Task: estimate the HSE result for In3P2Sb (space group Cmc21).
Answer: ΔHf -0.26 eV atom⁻¹